Calculated properties

| Formula | Space group | Case | Functional | Remark | Result |
|---|---|---|---|---|---|
| amorphous indium-zinc oxide (1:1 In:Zn) | - | O atom (bonded to 4 Zn at 1.93 to 2.11 Å), defect-free, quenched sample 5 | LAK on r2SCAN geometries | such values missed their lab check; a learned potential made the glass | ¹⁷O quadrupolar coupling constant C_Q -3.61 MHz |
| F-43m phase of AlP with O-for-P substitution at 6.25% of the P positions (doping level 1.5×10²¹ cm⁻³) | - | periodic array of neutral dopants, at the undoped r2SCAN lattice, site symmetry 3m, no spin-orbit coupling | LAK on r2SCAN geometries | not checked against measurements | theoretical VBM-referenced mean energy of the in-gap impurity band (IB) for majority spin 1.53 eV; theoretical minimum energy E_min of the impurity-derived majority-spin gap states (vs. VBM) 1.24 eV; theoretical in-gap impurity band (IB) upper edge for majority spin (VBM = 0) 1.59 eV; proportion of majority-spin in-gap impurity band states occupied by electrons 100 %; degree of localisation on O of the majority-spin impurity band in the gap 14 %; weight on the first coordination shell of O of the majority-spin impurity band (IB) within the bandgap 37 % |
| NH2- and NH-covered beta-phase Si3N4(0001) (6.0 and 6.0 per nm², respectively) | - | C atom (in C2H10N3Si; bonded to 3 H and N; one of 2 alike) of the adsorbed product of the step N-SiH(NMe2)2* + N2H4 → N-SiH(NMe2)(NHNH2)* + HNMe2 (earlier: SiH(NMe2)3 binds at N-H and loses NMe2 as HNMe2), coverage 0.67 per nm² | PBEsol ΔSCF on r2SCAN+rVV10 geometries | its lab check passed, but had no case like this; the product may have lower forms | BE(C 1s) relative to E_vac of the surface prior to adsorption (single-line experimental calibration) 289.90 eV |
| HfO2 | Pca21 | Sc on Hf's site, charge 0, spin 1/2, about C1 symmetry, nucleus: Hf with 7 O at 2.03 to 2.24 Å, 2.24 Å from the atom with the most spin | DD-PBE0 on HSE06 geometries | a lower, rearranged state exists; the electron may be partly the host's own; the isotropic part lacks core polarization | isotropic hyperfine coupling constant of ¹⁷⁷Hf -14.8 MHz; ¹⁷⁷Hf anisotropic hyperfine parameter b (A∥ = a + 2b) 0.29 MHz |
| SiO2(101)-supported Ru_4 (α-cristobalite phase, 2.4 –OSiMe3 and 2.4 –OH per nm² of surface) | - | lowest form found, unreacted with the surface | HSE06+D3(BJ)//r2SCAN+rVV10 | the same calculation in r2SCAN+rVV10 missed its lab check; may include a change of the surface itself; an atom lies within the surface; rests on an intact structure that is metastable against reacting with the surface | energy gain per atom on clustering of isolated adatoms (positive if clustering is favorable) 1.81 eV; splitting energy into 2-atom + 2-atom adsorbed clusters 3.64 eV |
| amorphous indium-zinc oxide (1:5 In:Zn) | - | In atom (neighbours O at 2.03, 2.10, 2.12 and 2.20 Å; nearest metal Zn at 2.86 Å; 1.77 Å from the defect) with the most spin in its sphere at an O vacancy with one H 3.3 Å away (charge 0; as H on metal; the missing O was bonded to 4 Zn; the metals nearest to the vacant site are In at 1.8 Å, Zn at 2.0 Å, Zn at 2.1 Å, In at 2.5 Å and Zn at 3.4 Å) | LAK on r2SCAN geometries | not checked against measurements; a learned potential made the glass; it may ionize in a larger cell; the isotropic part lacks core polarization; this form is never the stable one in HSE06 | ¹¹⁵In hyperfine tensor average (Axx + Ayy + Azz)/3 1024 MHz; principal value of A(¹¹⁵In) with the smallest magnitude 951 MHz; intermediate-magnitude principal value of the ¹¹⁵In hyperfine tensor 953 MHz; largest-magnitude principal value of the ¹¹⁵In hyperfine tensor 1168 MHz |
| hydroxylated alpha-Al2O3 (0001) carrying 15.3 × 10¹⁴ bridging OH/cm² | - | band of the O-H stretch of hydrogen-bonded OH bonded to two Al and Ru (one mode per cell) at the reacting site after the step Ru(chd)(CO)3 → Ru(chd)(CO)2* + CO (chd = 1,3-cyclohexadiene), 1.4 nm² cell | rev-vdW-DF2 | the product may have lower forms | average length of the stretching bonds 0.994 Å |
| reaction Ru(EtCp)(dmpd)* → Ru(dmpd)* + (EtCp)* on Ru(10-11) | - | dmpd: 2,4-dimethylpentadienyl | rev-vdW-DF2 | a lower path, on which other bonds change too, may exist; DFT didn't follow the whole path | TS Ru···C distance (bond cleavage) 2.17 Å; imaginary frequency of the transition state (magnitude, rigid slab) 95 cm-1; net QTAIM charge on the adsorbate in the transition state -0.19 e; ZPE(TS) − ZPE(reactant state) -0.07 eV |
| O vacancy near the interface of HfO2/SiO2 on the (001) surface of Si | - | 0.9 Å into the amorphous HfO2 from interface 3, the second interface of SiO2 with HfO2, at a site bonded to 2 Hf + 1 Si | r2SCAN | one site in one model; one charge is only metastable; includes a wider rearrangement of the stack; its rebonding leaves an atom further out short of a bond; not converged with the cell's size; a lower structure may be missing; the same calculation in HSE06 missed its lab check | (+2/+1) charge transition level above the Si VBM 1.54 eV |
| interstitial H near the interface of amorphous Al2O3 on SnO(001) | - | 5.3 Å into the SnO from interface 2, bonded to 1 O at charge +1, bonded to 2 Sn at charge -1 | HSE06+D3(BJ) | one site in one model | total spin magnetization in charge state -1 0.00 Bohr magnetons; shortest bond length of the H atom, to Sn, charge state -1 1.853 Å; IAO charge of the H atom, charge state -1 -0.24 e |
| ordered PbZr0.5Ti0.5O3 | R3m | interstitial Cu atom (Cu_i) | DD-RSH-CAM | a lower state may be missing; less sure for a partly filled d or f shell; a charge may not be stable; this method missed its lab check | ε(3+/2+) − Ev 0.07 eV |
| O4SiZr | I41/amd | Fe at the Si position (Fe_Si), in the growth that favours it most, with chemical potentials relative to the elements of -2.59 eV for Fe and -7.11 eV for Si | r2SCAN with HSE06 band edges | not checked against measurements | ΔEf(q = +2) with the Fermi energy at the VBM -0.65 eV; ΔEf(q = +1) with the Fermi energy at the VBM 0.04 eV; ΔEf(q = 0) with the Fermi energy at the VBM 1.70 eV; ΔEf(q = -1) with the Fermi energy at the VBM 4.07 eV; ΔEf(q = -2) with the Fermi energy at the VBM 9.21 eV; defect formation energy at mid-gap 0.85 eV |
| 4H-SiC | P63mc | vanadium (V, which isn't a vacancy) on Si's site, 4H polytype, charge -1, spin 1, on the quasi-cubic site of Si, about C3v symmetry, nucleus: Si with 4 C at 1.85 to 1.91 Å, 3.14 Å from the atom with the most spin, mean of 3 alike | HSE06 | the isotropic part lacks core polarization | ²⁹Si isotropic hyperfine coupling constant -14.1 MHz; A_dip(²⁹Si) (A∥ = A_iso + 2A_dip) -0.85 MHz |
| amorphous Ga2O3 | - | Ga atom (with a share of the trapped electrons; neighbours O at 1.90 and 1.95 Å; H at 1.68 Å; nearest metal Ga at 2.47 Å; 1.2 Å from the defect) at an O vacancy with one H 2.4 Å away (charge -1; as H on metal; the missing O was bonded to 4 Ga; the metals nearest to the vacant site are Ga at 1.2 Å, Ga at 1.5 Å, Ga at 3.2 Å, Ga at 3.4 Å and Ga at 3.4 Å) | r2SCAN ΔSCF | not checked against measurements; a learned potential made the glass; metals trap two of the electrons; without the cell's charged background, about 0.2 eV higher per unit of positive charge | core-electron binding energy shift ΔCEBE of Ga 2p from the Ga mean in the defect-free film -0.02 eV |
| one O atom on free-standing graphene with a single C vacancy whose 3 rim atoms are replaced by N | - | - | transition-state theory on r2SCAN+rVV10 | not checked against measurements; bonds of the sheet break open; rough, by a factor of ten or more; no tunnelling | log_10[k(25 °C)/s⁻¹] for crossing the sheet-penetration barrier from the site where it lands -29.8; log10 k₀ (s⁻¹) for barrier crossing through the sheet from the landing site at 25 °C 12.3; log_10[k(400 °C)/s⁻¹] for crossing the sheet-penetration barrier from the site where it lands -6.2; log10 k₀ (s⁻¹) for barrier crossing through the sheet from the landing site at 400 °C 12.5 |
| the reaction Al(C2H5)3I* → Al(C2H5)2I* + C2H5* on Al/Cu-terminated η2-CuAl(001) (axes b < c < a) | - | - | RPBE//rev-vdW-DF2 | - | activation energy (Ea) relative to the adsorbed reactant state 0.30 eV |
| ordered AlSb0.5As0.5 | P-4m2 | interstitial Li atom (Li_i), an ordered alloy | DD-RSH-CAM + a hydrogenic model with r2SCAN's band mass | a lower state may be missing; spin-orbit coupling matters here, and is left out; this method missed its lab check | ε(+/0) − Ev 1.40 eV; Ec − ε(+/0) 0.02 eV |
| polar orthorhombic (Pca21) Hf0.75Zr0.25O2 with Si on 6.25% of the cation sites | - | stress-free, one quasi-random Hf23Zr7Si2O64 cell | r2SCAN+rVV10 | - | average Bader charge per Si atom 3.30 e; average Bader charge per Hf atom 2.73 e; average Bader charge per Zr atom 2.69 e; average Bader charge per O atom -1.38 e |
| monoclinic O2Zr | P21/c | Nb at the Zr position neighboring C at the O position (Nb_Zr–C_O), charge 0, spin 1/2, on the O site with 4 Zr at a mean 2.21 Å, about C1 symmetry, nucleus: Zr with 6 O at 2.04 to 2.29 Å and 1 C at 2.38 Å, 2.38 Å from the atom with the most spin | PBEsol on HSE06 geometries | not checked against measurements; this charge is never the stable one | ⁹¹Zr quadrupole coupling constant CQ -21.2 MHz |
| pristine Ir(111) | - | band of the antisymmetric Mo-O stretch of O bonded to Ir and Mo (one mode per cell) at the reacting site before the step MoO2Cl* → MoO2* + Cl* (earlier: MoO2Cl2 dissociates at its bond to Cl), 1.0 nm² cell | r2SCAN+rVV10 | not checked against measurements | IR intensity per cell with the field normal to the surface 0.0 km/mol |
| ordered Hf0.5Zr0.5O2 | Pc | Y at the Zr position neighboring Ti at the Hf position (Y_Zr–Ti_Hf), polar orthorhombic phase, Hf and Zr in alternate (001) planes, charge -1, atom: O with 1 Ti at 1.87 Å, 1 Zr at 2.14 Å and 1 Y at 2.18 Å, 1.9 Å from the defect | r2SCAN | - | O Bader charge q (ground state) -1.25 e; Bader charge difference Δq of O (defective minus pristine crystal) 0.07 e |
| surface reaction SiH2I2(ads) → SiHI2(ads) + H(ads) on Co/Si-terminated CoSi(100) initially covered with PF3 at 4.3 per nm² | - | 1.17 nm² cell | harmonic transition-state theory on optB88-vdW//rev-vdW-DF2 | the same calculation in rev-vdW-DF2 missed its lab check on clean surfaces' barriers | lg(k_fwd/s⁻¹) at 200 °C 8.0; lg(k_fwd/s⁻¹) at 300 °C 8.8; lg(k_fwd/s⁻¹) at 400 °C 9.3; lg(k_rev/s⁻¹) at 300 °C, site-normalised, unit coverages 9.1; log10 of the reactive sticking coefficient at 300 °C, neglecting site blocking by the layer -0.1 |
| clean NiO(100) | - | etch step SF6(g) → 2 F (each on 1 Ni) + SF4 (on 1 Ni), where the SF4 is held only through its F, with no bond from its S to the surface (SF6 breaking its S-F bond), 1.38 nm² cell | r2SCAN+rVV10 | a structure isn't fully relaxed; no Hubbard U | interatomic F-S distance in the activated complex (bond cleaved by the reaction) 1.81 Å; lower bound on the magnitude of the transition-state imaginary frequency 387 cm-1 |
| (-111) surface of β-ZrF4 | - | reaction Zr(Me2amd)* + F* + H(Me2amd)(g) → Zr(Me2amd)2* + HF(g) (Me2amd = N,N'-dimethylacetamidinate) at a top Zr atom (originally bonded to 6 F), 1.80 nm² cell | rev-vdW-DF2//r2SCAN+rVV10 | not checked against measurements | reaction energy of the ligand's uptake 1.10 eV |
| amorphous In-Ga-Zn oxide (In:Ga:Zn = 5:1:6) | - | O atom (bonded to 4 Zn; 2.57 Å from the defect) at an O vacancy holding one H (charge -1; as H on metal; the missing O was bonded to 2 In and 2 Zn; nearest metals Zn at 2.0 Å, In at 2.0 Å, Zn at 2.2 Å, In at 2.4 Å and Zn at 3.1 Å) | r2SCAN | not checked against measurements; a learned potential made the glass; it may ionize in a larger cell; metals trap two of the electrons, and in HSE06 such forms are almost never as stable as charge +1; without the cell's charged background, about 0.2 eV higher per unit of positive charge; with the core hole its sign may differ | initial-state O 1s core-level binding energy shift relative to the O average in the defect-free film 0.10 eV; O 1s binding energy shift without final-state effects, relative to the same atom in the absence of the defect 0.07 eV |
| amorphous indium-gallium oxide (2:1 In:Ga) | - | O atom (neighbours Ga at 1.92 Å (which has 4 O), In at 2.23 Å (6 O), In at 2.27 Å (5 O), In at 2.40 Å (6 O); 2.77 Å from the defect) at an O vacancy holding one H (charge +1; as H on metal; the missing O was bonded to 1 In and 2 Ga; nearest metals Ga at 1.9 Å, Ga at 2.5 Å, In at 2.6 Å, In at 2.9 Å and Ga at 3.6 Å) | r2SCAN | not checked against measurements; a learned potential made the glass; without the cell's charged background, about 0.2 eV higher per unit of positive charge; with the core hole its sign may differ | initial-state O 1s core-level binding energy shift relative to the O average in the defect-free film 0.83 eV; O 1s binding energy shift without final-state effects, relative to the same atom in the absence of the defect 0.24 eV |
| CH3C(O)O on Rh(100) | - | - | rev-vdW-DF2 | - | d_min(O–Rh), adsorbate O to surface Rh 2.07 Å; longest C-H bond length in the adsorbate 1.10 Å; d(C–C) in the adsorbate 1.50 Å; d_C–O of the adsorbed species 1.27 Å |
| bare Al(111) surface | - | C atom (bonded to 3 H and N; one of 4 alike) of intact adsorbed SiMe2(NMe2)2, coverage 0.91 per nm² | RPBE ΔSCF on r2SCAN+rVV10 geometries | its lab check passed, but had no case like this; the hole is probably overscreened in this small cell | EB(C 1s) (EF = 0, calibrated to one experimental line) 286.35 eV |